DFT results

P63/mcm Nb5N6(0001) on P63mc MgTe(10-10) by r2SCAN+rVV10 with HSE06 band edges (remark: this method failed a lab check: a barrier's change between two metals on one substrate) -> Schottky barrier to the conduction band 0.987 eV, Schottky barrier to the valence band 2.13 eV
monolayer PdS2 on TaC(100) by r2SCAN+rVV10 with HSE06 band edges (remark: this method failed a lab check: a barrier's change between two contacts, against spectra) -> Schottky barrier to the conduction band 0.653 eV, Schottky barrier to the valence band 1.58 eV
hexagonal niobium diselenide (0001)/cuprite cuprous oxide (111) Schottky contact by r2SCAN+rVV10 with HSE06 band edges (remark: this method failed a lab check: a barrier's change between two metals on one substrate) -> Schottky barrier to the conduction band 1.12 eV, Schottky barrier to the valence band 0.833 eV
face-centered cubic platinum(111)/rhombohedral aluminum carbide (0001) Schottky contact by r2SCAN+rVV10 with HSE06 band edges (remark: this method failed a lab check: a barrier's change between two metals on one substrate) -> Schottky barrier to the conduction band 1.15 eV, Schottky barrier to the valence band 0.996 eV
tetragonal Ba₂Nb₅O₉(001)/cubic rubidium oxide (111) Schottky contact by r2SCAN+rVV10 with HSE06 band edges (remark: this method failed a lab check: a barrier's change between two metals on one substrate) -> Schottky barrier to the conduction band 0.858 eV, Schottky barrier to the valence band 1.89 eV
P-3m1 Ti2O(0001) on P-3m1 SrMg2As2(10-11), fit 3 by r2SCAN+rVV10 with HSE06 band edges (remark: this method failed a lab check: a barrier's change between two metals on one substrate) -> Schottky barrier to the conduction band 0.0966 eV, Schottky barrier to the valence band 1.76 eV
body-centered cubic potassium(110)/cubic strontium titanate (100) Schottky contact by r2SCAN+rVV10 with HSE06 band edges (remark: this method failed a lab check: a barrier's change between two metals on one substrate) -> Schottky barrier to the conduction band 0.0915 eV, Schottky barrier to the valence band 3.24 eV
tetragonal iron platinum (100)/orthorhombic yttrium orthoaluminate (001) Schottky contact by r2SCAN+rVV10 with HSE06 band edges (remark: this method failed a lab check: a barrier's change between two metals on one substrate) -> Schottky barrier to the conduction band 3.59 eV, Schottky barrier to the valence band 3.77 eV
Pm-3m MgPd(100) on Pca21 ZrO2(100) by r2SCAN+rVV10 with HSE06 band edges (remark: this method failed a lab check: a barrier's change between two metals on one substrate) -> Schottky barrier to the conduction band 0.832 eV, Schottky barrier to the valence band 4.67 eV
face-centered cubic platinum(100)/cubic chromium nitride (100) Schottky contact by r2SCAN+rVV10 with HSE06 band edges (remark: this method failed a lab check: a barrier's change between two metals on one substrate) -> Schottky barrier to the conduction band 0.447 eV, Schottky barrier to the valence band 1.17 eV
orthorhombic Ti₃B₄(001)/cubic cadmium selenide (110) Schottky contact by r2SCAN+rVV10 with HSE06 band edges (remark: this method failed a lab check: a barrier's change between two metals on one substrate) -> Schottky barrier to the conduction band -0.277 eV, Schottky barrier to the valence band 1.67 eV
I4/mcm Mo5Si3(100) on P42/mnm ZnSb2O6(100) by r2SCAN+rVV10 with HSE06 band edges (remark: this method failed a lab check: a barrier's change between two metals on one substrate) -> Schottky barrier to the conduction band -0.329 eV, Schottky barrier to the valence band 3.14 eV
CaGe on germanium(100) by r2SCAN with HSE06 band edges -> Schottky barrier to the conduction band 0.469 eV, Schottky barrier to the valence band 0.183 eV
Fm-3m TiN(100) on R-3m KHoS2(10-14) by r2SCAN+rVV10 with HSE06 band edges (remark: this method failed a lab check: a barrier's change between two metals on one substrate; 4f levels left out) -> Schottky barrier to the conduction band 0.494 eV, Schottky barrier to the valence band 2.69 eV
hexagonal molybdenum phosphide (10-11)/orthorhombic silver metasilicate (011) Schottky contact by r2SCAN+rVV10 with HSE06 band edges (remark: this method failed a lab check: a barrier's change between two metals on one substrate) -> Schottky barrier to the conduction band 0.255 eV, Schottky barrier to the valence band 1.76 eV
antimony on Cd₂SeTe(001) by r2SCAN with HSE06 band edges (remark: this method failed a lab check: a barrier's change between two contacts on one III–V crystal; this method failed a lab check: a barrier's change between two nitrides or other such compounds on Si or Ge) -> Schottky barrier to the conduction band 0.408 eV, Schottky barrier to the valence band 0.688 eV
cubic yttrium antimonide (100)/hexagonal cadmium sulfide (11-20) Schottky contact by r2SCAN+rVV10 with HSE06 band edges (remark: this method failed a lab check: a barrier's change between two metals on one substrate) -> Schottky barrier to the conduction band 0.286 eV, Schottky barrier to the valence band 1.91 eV
face-centered cubic palladium(111)/rhombohedral germanium telluride (11-20) Schottky contact by r2SCAN+rVV10 with HSE06 band edges (remark: this method failed a lab check: a barrier's change between two metals on one substrate) -> Schottky barrier to the conduction band 0.634 eV
palladium silicide on gallium arsenide (110) by r2SCAN with HSE06 band edges (remark: this method failed a lab check: a barrier's change between two contacts on one III–V crystal; this method failed a lab check: a barrier's change between two nitrides or other such compounds on Si or Ge) -> Schottky barrier to the conduction band 0.725 eV, Schottky barrier to the valence band 0.501 eV
cubic lanthanum monotelluride (100)/rhombohedral cadmium cyanamide (01-12) Schottky contact by r2SCAN+rVV10 with HSE06 band edges (remark: this method failed a lab check: a barrier's change between two metals on one substrate) -> Schottky barrier to the conduction band 0.930 eV, Schottky barrier to the valence band 2.67 eV
body-centered cubic niobium(110)/tetragonal barium titanate (110) Schottky contact by r2SCAN+rVV10 with HSE06 band edges (remark: this method failed a lab check: a barrier's change between two metals on one substrate) -> Schottky barrier to the conduction band 0.0304 eV, Schottky barrier to the valence band 3.25 eV
cubic Ir₃Ge₇(110)/cubic cadmium selenide (110) Schottky contact by r2SCAN+rVV10 with HSE06 band edges (remark: this method failed a lab check: a barrier's change between two metals on one substrate) -> Schottky barrier to the conduction band 0.0291 eV, Schottky barrier to the valence band 1.36 eV
CrB-type nickel monoboride (010)/rhombohedral barium hexafluorostannate (11-20) Schottky contact by r2SCAN+rVV10 with HSE06 band edges (remark: this method failed a lab check: a barrier's change between two metals on one substrate) -> Schottky barrier to the conduction band 1.44 eV, Schottky barrier to the valence band 6.31 eV
zirconia(110) (polar orthorhombic hafnia structure)/AgMg(110) interface by r2SCAN+rVV10 with HSE06 band edges -> Schottky barrier to the conduction band 1.21 eV
Pb on Si(111) by r2SCAN with HSE06 band edges -> Schottky barrier to the conduction band 0.822 eV, Schottky barrier to the valence band 0.297 eV; vs experiment: Pb on Si: Schottky barrier for electrons 0.9 eV ((111) face, Pb on Si(111) (root3 x root3)R30 surface, current-voltage), Schottky barrier for holes 0.55 eV (300 K)
bismuth oxychloride (001) (matlockite type)/gold(111) interface by r2SCAN+rVV10 with HSE06 band edges -> Schottky barrier to the conduction band 0.371 eV
hexagonal dysprosium(10-10)/tetragonal AlGaAs₂(100) [zincblende (110)] Schottky contact by r2SCAN+rVV10 with HSE06 band edges (remark: this method failed a lab check: a barrier's change between two metals on one substrate; 4f levels left out) -> Schottky barrier to the conduction band 0.838 eV, Schottky barrier to the valence band 0.912 eV
orthorhombic AuSn₄(110)/cubic barium selenide (100) Schottky contact, lattice match 2 by r2SCAN+rVV10 with HSE06 band edges (remark: this method failed a lab check: a barrier's change between two metals on one substrate) -> Schottky barrier to the conduction band 0.765 eV, Schottky barrier to the valence band 1.90 eV
I4/mmm Y2BiO2(001) on I4/mmm Li2CN2(213) by r2SCAN+rVV10 with HSE06 band edges (remark: this method failed a lab check: a barrier's change between two metals on one substrate) -> Schottky barrier to the conduction band 1.34 eV, Schottky barrier to the valence band 3.58 eV
hexagonal strontium(10-11)/hexagonal SrAgP(10-10) Schottky contact, lattice match 2 by r2SCAN+rVV10 with HSE06 band edges (remark: this method failed a lab check: a barrier's change between two metals on one substrate) -> Schottky barrier to the conduction band 0.734 eV, Schottky barrier to the valence band 0.209 eV
magnesium oxide (001) (rock salt type)/gold(001) interface by r2SCAN+rVV10 with HSE06 band edges -> Schottky barrier to the conduction band 4.27 eV
face-centered cubic gold(111)/hexagonal silicon nitride (10-10) Schottky contact by r2SCAN+rVV10 with HSE06 band edges (remark: this method failed a lab check: a barrier's change between two metals on one substrate) -> Schottky barrier to the conduction band 4.39 eV, Schottky barrier to the valence band 1.40 eV; vs experiment: Au on Si3N4 (amorphous): Schottky barrier for holes 1.9 eV (film)